First-principles data

Within r2SCAN+rVV10, IrSrNaH6 (P3m1, #156) is found to have an atomic volume of 11.1 Å^3/atom.
Within rVV10, Rh3P3I4Cl2 (Cm, #8) is found to have an E_form of -0.63 eV atom⁻¹.